First-principles data

Boltzmann equation in the hybrid HSE06, with Se's mass set to 32.1 gives Al4 As4 Se1 Zn1 (space group R3m) (temperature: 300, mass of: Se, mass: 32.1) a share of the lattice thermal conductivity that is tunnelling between modes at 300 K by the Boltzmann equation in HSE06, with one element's mass changed of 0.00 %, a share of the heat-carrying phonons' scattering that is by four-phonon collisions at 300 K by the Boltzmann equation in HSE06, with one element's mass changed of 13.0 %, a free path beyond which half of the heat is carried at 300 K by the Boltzmann equation in HSE06, with one element's mass changed of 262.0 nm, a lattice thermal conductivity along a at 300 K by the Boltzmann equation in HSE06, with one element's mass changed of 33.34 W/(m K), a lattice thermal conductivity along b at 300 K by the Boltzmann equation in HSE06, with one element's mass changed of 33.34 W/(m K) and a lattice thermal conductivity along c at 300 K by the Boltzmann equation in HSE06, with one element's mass changed of 23.43 W/(m K).
r2SCAN+rVV10, from the optical spectrum gives Co2 Ge3 Sc3 (space group Cmcm) a plasma energy of the free electrons of 1.89 eV.
r2SCAN gives Fe1 Mn3 Si4 (space group R3) a bulk modulus of 191 GPa.
r2SCAN predicts that the (11-23) surface of Zn3Al2Se6 (space group R3) has a surface energy of 0.49 J/m².
the Boltzmann equation for a metal (r2SCAN, scaled by Ziman's formula, with PBEsol's spin-orbit correction) gives Al2 Au1 Th1 (space group Cmcm) a phonon-limited resistivity at 77 K by Ziman's formula in r2SCAN, with any correction for spin-orbit coupling of 5.01 μΩ cm.
Boltzmann equation in the hybrid HSE06 predicts that Cu1 S3 Ta1 (space group Pnma) (temperature: 300) has a mean lattice thermal conductivity at 300 K by the Boltzmann equation in HSE06 of 7.02 W/(m K), a lattice thermal conductivity in its worst direction at 300 K by the Boltzmann equation in HSE06 of 3.42 W/(m K), a ratio of the best direction's lattice thermal conductivity to the worst's at 300 K by the Boltzmann equation in HSE06 of 4.11, a mean width of the phonons, as a share of their frequency, at 300 K by the Boltzmann equation in HSE06 of 1.77 % and a share of the lattice thermal conductivity that is tunnelling between modes at 300 K by the Boltzmann equation in HSE06 of 1.32 %.
r2SCAN gives β-YDS (space group C2/m) a bulk modulus of 148 GPa. In the lab, Y2Si2O7 (γ, P21/c) shows a bulk modulus of 112 GPa (ceramic).
r2SCAN+U predicts that GdCrO3 (space group Pnma) (remark: the magnetic order is undecided) has a net magnetic moment of 0.00 μB per atom.
r2SCAN gives the (103) surface of Hf2 Rh1 Ta2 (space group I4/mmm) a work function of 3.86 eV.
Boltzmann equation in the hybrid HSE06 gives BaCu2O3 (space group Cmmm) (temperature: 300) a mean width of the phonons, as a share of their frequency, at 300 K by the Boltzmann equation in HSE06 of 2.56 % and a share of the lattice thermal conductivity that is tunnelling between modes at 300 K by the Boltzmann equation in HSE06 of 4.46 %.
Meep, on r2SCAN predicts that Co1 Fe8 (space group I4/mmm) has a contrast of the mask's dense lines of 94.3 % and a mask's difference in best focus between two pitches of 16.2 nm.
HSE06, with r2SCAN's spin-orbit correction gives PbSe3 (space group P21/m) a computed band gap in the photodiode of 0.86 eV.
r2SCAN+rVV10 predicts that As1 Hg1 K1 (space group P63/mmc) has a net magnetic moment of 0.00 μB per atom.
r2SCAN predicts that the (221) surface of B4 Cr1 Hf1 (space group Cmmm) has a surface energy of 2.49 J/m².
HSE06 predicts that Ag1 Ba1 Bi1 Se3 (space group P21/m) has a computed least direct gap of 1.55 eV, a density of 6.55 g/cm³ and an energy above competing phases of 5 meV/atom.
r2SCAN+rVV10 predicts that Cu1 S3 Sb1 (space group P21/c) has a volume of 23.0 Å³ per atom.
r2SCAN gives O10 Sr1 Ta4 (space group P1) a lattice thermal conductivity along a at 300 K by the Boltzmann equation in r2SCAN of 5.62 W/(m K), a lattice thermal conductivity along b at 300 K by the Boltzmann equation in r2SCAN of 5.12 W/(m K), a lattice thermal conductivity along c at 300 K by the Boltzmann equation in r2SCAN of 4.04 W/(m K), a free path beyond which half of the heat is carried at 300 K by the Boltzmann equation in r2SCAN of 49.1 nm, a mean lattice thermal conductivity with one isotope of each element at 300 K by the Boltzmann equation in r2SCAN of 5.04 W/(m K) and a share of the heat-carrying phonons' scattering that is by four-phonon collisions at 300 K by the Boltzmann equation in r2SCAN of 3.0 %.
G0W0 from r2SCAN gives Na6GaGe2 (space group C2/m) (start: r²SCAN) a lifetime of electrons at 2 eV by G0W0 of 3.8 fs, an inelastic mean free path of electrons at 2 eV by G0W0 of 1.8 nm, a lifetime of holes at 2 eV by G0W0 of 2.4 fs, an inelastic mean free path of holes at 2 eV by G0W0 of 0.9 nm and an inelastic mean free path of electrons at 5 eV by G0W0 of 0.5 nm.
r2SCAN gives SrTa2O6 (space group Pnma) an electronic permittivity by r2SCAN of 4.47.
r2SCAN predicts that the (210) surface of CaMgF4 (space group P21/c) has a surface energy of 0.60 J/m².
perturbation theory (r2SCAN) predicts that rocksalt magnesium selenide (space group Fm-3m) has an electronic permittivity, as AMSET was given it of 5.8.
r2SCAN gives LaAgO2 (space group R-3m) a formation energy of -2.37 eV per atom.
r2SCAN gives L12 ScGa3 a density of 6.25 g/cm³, an energy above competing phases of -45 meV/atom, a cohesive energy of 3.65 eV/atom and a states at Fermi level of 0.43 per eV per atom.
r2SCAN gives Y4C2Cl5 (space group Immm) a reflectance at 58.4 nm by TDDFT of 7.4 %, a reflectance at 30.4 nm by TDDFT of 1.45 %, a depth of absorption at 58.4 nm by TDDFT of 11.5 nm and a depth of absorption at 30.4 nm by TDDFT of 24.7 nm.
Ziman's formula (on r2SCAN's electron-phonon coupling, with PBEsol's spin-orbit correction) gives C4 Hf3 Nb1 (space group R-3m) a rise of the phonon-limited resistivity with temperature at 300 K in r2SCAN, with any correction for spin-orbit coupling of 0.446 % per K.
HSE06, on the structure from r2SCAN+U, of the electrons alone, at long wavelengths gives Mn1 Na1 O6 W1 Y1 (space group P21) a birefringence of 0.074 and a refractive index of 2.064.
r2SCAN predicts that TmS (space group Fm-3m) (remark: 4f moments left out) has a net magnetic moment of 0.00 μB per atom.
r2SCAN predicts that the (10-11) surface of C1 Si3 Y5 (space group P63/mcm) (remark: perhaps lowered by a distortion) has a surface energy of 1.12 J/m².
HSE06 gives 1T-germanium ditelluride a computed band gap of 0.00 eV. Experiment gives GeTe2 (cubic) an optical gap of 0.7 eV (film, annealed at 200 °C, crystallised, some Te-Te bonds, Tauc plot).
r2SCAN predicts that WFe2 Laves phase has a formation energy of 0.13 eV per atom.
r2SCAN predicts that ordered Cd0.8Zn0.2O (space group R3m) has an electron-phonon coupling λ with 0.1 electrons per atom in r2SCAN of 0.28, a logarithmic mean energy of the phonons that couple with 0.1 electrons per atom in r2SCAN of 16.5 meV, a superconducting temperature by anisotropic theory with 0.1 electrons per atom in r2SCAN of 0.0 K and a superconducting temperature with 0.1 electrons per atom in r2SCAN of 0.0 K.
HSE06 predicts that SrCa(O2)2 (space group C2) has a computed least direct gap of 5.60 eV.